DFT results

Compound  Case  Method  Remark  Result
gas-phase reaction Rh(MeCp)(cod) → Rh(cod) + MeCp  cod: 1,5-cyclooctadiene  a collision-limit estimate on ωB97M(2)//PBE0-D3(BJ)  not checked against measurements; far from the other functionals  log10 k_∞ (s⁻¹), upper bound, 200 °C -26.5; log10 k_∞ (s⁻¹), upper bound, 300 °C -18.2; log10 k_∞ (s⁻¹), upper bound, 400 °C -12.4
gas-phase reaction Mo(NtBu)2(OiPr)2 → Mo(NtBu)2(OiPr) + OiPr  -  a collision-limit estimate on r2SCAN-D4//PBE0-D3(BJ)  not checked against measurements  log10 k_∞ (s⁻¹), upper bound, 200 °C -21.3; log10 k_∞ (s⁻¹), upper bound, 300 °C -13.9; log10 k_∞ (s⁻¹), upper bound, 400 °C -8.7
gas-phase reaction Cu(EtCp) → Cu + EtCp  -  a collision-limit estimate on ωB97M-V//PBE0-D3(BJ)  not checked against measurements  log10 k_∞ (s⁻¹), upper bound, 200 °C -7.8; log10 k_∞ (s⁻¹), upper bound, 300 °C -3.5; log10 k_∞ (s⁻¹), upper bound, 400 °C -0.5
gas-phase reaction AlMe2(CF3) → AlMe(CF3) + Me  -  a collision-limit estimate on ωB97M(2)//PBE0-D3(BJ)  not checked against measurements  log10 k_∞ (s⁻¹), upper bound, 200 °C -21.5; log10 k_∞ (s⁻¹), upper bound, 300 °C -14.7; log10 k_∞ (s⁻¹), upper bound, 400 °C -9.9
the gas-phase reaction Zn(NEtMe)2 → Zn(NEtMe) + NEtMe  -  a collision-limit estimate on ωB97M(2)//PBE0-D3(BJ)  not checked against measurements  log10 k_∞ (s⁻¹), upper bound, 200 °C -13.5; log10 k_∞ (s⁻¹), upper bound, 300 °C -7.6; log10 k_∞ (s⁻¹), upper bound, 400 °C -3.4
gas-phase reaction Sb(vinyl)Cl2 → SbCl2 + vinyl  -  a collision-limit estimate on r2SCAN-D4//PBE0-D3(BJ)  not checked against measurements  log10 k_∞ (s⁻¹), upper bound, 200 °C -8.9; log10 k_∞ (s⁻¹), upper bound, 300 °C -4.1; log10 k_∞ (s⁻¹), upper bound, 400 °C -0.7
gas-phase reaction Ti(GeH3)Cl3 → TiCl3 + GeH3  -  a collision-limit estimate on PBE0-D3(BJ)  not checked against measurements  log10 k_∞ (s⁻¹), upper bound, 200 °C 1.2; log10 k_∞ (s⁻¹), upper bound, 300 °C 4.2; log10 k_∞ (s⁻¹), upper bound, 400 °C 6.2
gas-phase reaction HfH(OMe)3 → Hf(OMe)3 + H  -  a collision-limit estimate on ωB97M(2)//PBE0-D3(BJ)  not checked against measurements  log10 k_∞ (s⁻¹), upper bound, 200 °C -18.4; log10 k_∞ (s⁻¹), upper bound, 300 °C -11.9; log10 k_∞ (s⁻¹), upper bound, 400 °C -7.4
gas-phase reaction Cr(PF3)4 → Cr(PF3)3 + PF3  -  a collision-limit estimate on CCSD(T)//PBE0-D3(BJ)  not checked against measurements; a ground state's spin is unsure  log10 k_∞ (s⁻¹), upper bound, 200 °C 2.7; log10 k_∞ (s⁻¹), upper bound, 300 °C 6.0; log10 k_∞ (s⁻¹), upper bound, 400 °C 8.3
gas-phase reaction SiH4 → SiH3 + H  -  a collision-limit estimate on PBE0-D3(BJ)  not checked against measurements  log10 k_∞ (s⁻¹), upper bound, 200 °C -23.0; log10 k_∞ (s⁻¹), upper bound, 300 °C -16.0; log10 k_∞ (s⁻¹), upper bound, 400 °C -11.0
the gas-phase reaction [Mg(SMe)2]2 → 2 Mg(SMe)2  -  a collision-limit estimate on ωB97M(2)//PBE0-D3(BJ)  not checked against measurements  log10 k_∞ (s⁻¹), upper bound, 200 °C -2.9; log10 k_∞ (s⁻¹), upper bound, 300 °C 1.0; log10 k_∞ (s⁻¹), upper bound, 400 °C 3.7
gas-phase reaction TaO(OiPr)3 → TaO(OiPr)2 + OiPr  -  a collision-limit estimate on r2SCAN-D4//PBE0-D3(BJ)  not checked against measurements  log10 k_∞ (s⁻¹), upper bound, 200 °C -31.2; log10 k_∞ (s⁻¹), upper bound, 300 °C -22.0; log10 k_∞ (s⁻¹), upper bound, 400 °C -15.6
gas-phase reaction SiCl3(NH2) → SiCl3 + NH2  -  a collision-limit estimate on r2SCAN-D4//PBE0-D3(BJ)  not checked against measurements  log10 k_∞ (s⁻¹), upper bound, 200 °C -29.0; log10 k_∞ (s⁻¹), upper bound, 300 °C -20.9; log10 k_∞ (s⁻¹), upper bound, 400 °C -15.1
gas-phase reaction [Ti(NHMe)4]2 → 2 Ti(NHMe)4  -  a collision-limit estimate on ωB97M-V//PBE0-D3(BJ)  not checked against measurements  log10 k_∞ (s⁻¹), upper bound, 200 °C 11.2
gas-phase reaction Cd(NH2)2 → Cd(NH2) + NH2  -  a collision-limit estimate on PBE0-D3(BJ)  not checked against measurements  log10 k_∞ (s⁻¹), upper bound, 200 °C -12.5; log10 k_∞ (s⁻¹), upper bound, 300 °C -7.2; log10 k_∞ (s⁻¹), upper bound, 400 °C -3.6
gas-phase reaction [Cu(OtBu)]2 → 2 Cu(OtBu)  -  a collision-limit estimate on ωB97M(2)//PBE0-D3(BJ)  not checked against measurements  log10 k_∞ (s⁻¹), upper bound, 200 °C -8.2; log10 k_∞ (s⁻¹), upper bound, 300 °C -3.3; log10 k_∞ (s⁻¹), upper bound, 400 °C 0.0